Calculated properties

crystal, system, theory, remark, thermochemical threshold energy at 0 K [eV]
NbCl2⁺ formation from gas-phase NbCl3 (e⁻ + NbCl3 → NbCl2⁺ + Cl + 2e⁻), -, ωB97M-V//ωB97X-D3(BJ), not checked against measurements, 12.34
the gas-phase dissociative ionization e⁻ + B(NHMe)3 → B(NHMe)2 + NHMe⁺ (rearranged) + 2 e⁻, -, CCSD(T)//ωB97X-D3(BJ), not checked against measurements, 11.02
gas-phase dissociative ionization e⁻ + ZnEt(OtBu) → ZnEt⁺ + OtBu + 2 e⁻, -, r2SCAN-D4//ωB97X-D3(BJ), not checked against measurements, 10.71
"dissociative attachment of a free electron to LaOBr (gas phase, products LaO⁻ and Br)", -, r2SCAN-D4//ωB97X-D3(BJ), not checked against measurements, 3.61
gas-phase ion-pair formation e⁻ + Si(CH2Ph)Cl3 → SiCl3⁻ + CH2Ph⁺ + e⁻, -, B2GP-PLYP-D3(BJ)//ωB97X-D3(BJ), not checked against measurements, 7.74
gas-phase ion-pair formation e⁻ + GaBr3(SMe2) → GaBr3⁻ + Me2S⁺ + e⁻, -, B2GP-PLYP-D3(BJ)//ωB97X-D3(BJ), not checked against measurements, 7.73
the gas-phase ion-pair formation e⁻ + CHF2CF2CHF2 → CHF2CF2CHF⁺ + F⁻ + e⁻, "parent molecule: 1,1,2,2,3,3-hexafluoropropane", ωB97M-V//ωB97X-D3(BJ), not checked against measurements, 10.77
gas-phase dissociative electron attachment e⁻ + RuCpMe → RuMe⁻ + Cp, -, CCSD(T)//ωB97X-D3(BJ), not checked against measurements; some of this molecule's thresholds have a large triples correction, 3.41
gas-phase dissociative attachment (e + B(SiH3)2 → SiH3⁻ + B(SiH3)), -, r2SCAN-D4//ωB97X-D3(BJ), not checked against measurements; a structure keeps a stray imaginary mode, 2.12
gas-phase dissociative electron attachment e⁻ + MoCp(CO)(NO) → Mo(CO)(NO)⁻ + Cp, -, ωB97M-V//ωB97X-D3(BJ), not checked against measurements; spin-contaminated, 3.40
"dissociative attachment of a free electron to RuOI2 (gas phase, products RuOI⁻ and I)", -, r2SCAN-D4//ωB97X-D3(BJ), not checked against measurements; a ground state's spin is unsure, 0.10
the gas-phase ion-pair formation e⁻ + MoCpCl2 → MoCpCl⁺ + Cl⁻ + e⁻, -, ωB97M-V//ωB97X-D3(BJ), not checked against measurements, 6.95
the gas-phase dissociative electron attachment e⁻ + NH → N + H⁻, -, CCSD(T)//ωB97X-D3(BJ), not checked against measurements, 2.61
gas-phase dissociative ionization e⁻ + 1-C4H8 → C2H5 + C2H3⁺ + 2 e⁻, parent molecule: 1-butene, PBE0-D3(BJ)//ωB97X-D3(BJ), -, 12.83
dissociation of an isolated ZrFCl2 molecule into ZrCl2 and F⁻ upon capture of a free electron, -, PBE0-D3(BJ)//ωB97X-D3(BJ), not checked against measurements, 3.46
gas-phase dissociative electron attachment e⁻ + CaMe → Ca + CH3⁻, -, r2SCAN-D4//ωB97X-D3(BJ), not checked against measurements, 1.82
gas-phase dissociative ionization e⁻ + SnH3(OSiMe3) → SnH3 + OSiMe3⁺ (rearranged) + 2 e⁻, -, ωB97M-V//ωB97X-D3(BJ), not checked against measurements, 9.97
gas-phase dissociative ionization e⁻ + CH3CHFCH3 → iPr⁺ + F + 2 e⁻, parent molecule: 2-fluoropropane, r2SCAN-D4//ωB97X-D3(BJ), -, 12.13
gas-phase electron-impact dissociative ionization SiH3(CF3) + e⁻ → H⁺ + SiH2(CF3) + 2e⁻, -, CCSD(T)//ωB97X-D3(BJ), not checked against measurements, 17.56
polar dissociation of an isolated W(O)H molecule to WH⁺ and O⁻ by electron impact, -, r2SCAN-D4//ωB97X-D3(BJ), not checked against measurements, 13.94
the gas-phase dissociative electron attachment e⁻ + tBuCOOH → (CH3)3CCO2 + H⁻, parent molecule: pivalic acid, r2SCAN-D4//ωB97X-D3(BJ), not checked against measurements, 3.54
the gas-phase ion-pair formation e⁻ + SiH3(NMe2) → SiH2(NMe2)⁺ + H⁻ + e⁻, -, r2SCAN-D4//ωB97X-D3(BJ), not checked against measurements, 9.29
electron-induced heterolytic dissociation (SiF3)2O → SiF3O⁻ + SiF3⁺ in the gas phase, parent molecule: hexafluorodisiloxane, r2SCAN-D4//ωB97X-D3(BJ), not checked against measurements, 11.12
"e + Ta(OH)4 → OH + Ta(OH)3+ + 2e (dissociative ionization, gas phase)", -, r2SCAN-D4//ωB97X-D3(BJ), not checked against measurements, 10.71
gas-phase dissociative ionization e⁻ + AlMe2(NEtMe) → AlMe(NEtMe)⁺ + CH3 + 2 e⁻, -, ωB97M-V//ωB97X-D3(BJ), not checked against measurements, 9.42
gas-phase dissociative electron attachment e⁻ + ZrCl3(NEtMe) → ZrCl2(NEtMe)⁻ + Cl, -, r2SCAN-D4//ωB97X-D3(BJ), not checked against measurements, 4.42
the gas-phase dissociative electron attachment e⁻ + TaF5(py) → TaF4(py)⁻ + F, py: pyridine, ωB97M-V//ωB97X-D3(BJ), not checked against measurements; a ground state's spin is unsure; spin-contaminated, 5.24
SBr⁺ formation from gas-phase SFBr (e⁻ + SFBr → SBr⁺ + F + 2e⁻), -, PBE0-D3(BJ)//ωB97X-D3(BJ), not checked against measurements, 12.66
electron-induced dipolar dissociation of gaseous Co(SiCl3)(CO)2 into Co(CO)2⁺ and SiCl3⁻, -, PBE0-D3(BJ)//ωB97X-D3(BJ), not checked against measurements; a ground state's spin is unsure, 6.22
gas-phase electron-impact dissociative ionization PO2 + e⁻ → O⁺ + PO + 2e⁻, -, ωB97M-V//ωB97X-D3(BJ), not checked against measurements, 18.90
gas-phase dissociative ionization e⁻ + WO2(OMe) → WO2⁺ + OCH3 + 2 e⁻, -, CCSD(T)//ωB97X-D3(BJ), not checked against measurements, 13.53
Ag(N2)⁺ formation from gas-phase AgCl(N2) (e⁻ + AgCl(N2) → Ag(N2)⁺ + Cl + 2e⁻), -, PBE0-D3(BJ)//ωB97X-D3(BJ), not checked against measurements, 10.65